Crystal	Space group	System	Theory	Density of states N(E) averaged over approximately E$_{F}$ ± 0.4 eV [states/eV per atom]
Cu$_{2}$ZnAlSe$_{4}$ (copper zinc aluminum selenide)	I$\bar{4}$2m, tetragonal	neutral Se self-interstitial (Se$_\text{i}$), cell size N$_{atoms}$ = 32	GAM	0.476
intermetallic RuPdGaAl	F$\bar{4}$3m, cubic	Sn substituting for Ga (Sn$_\text{Ga}$), 1 of 8 replaced	DFT (PBEsol)	0.406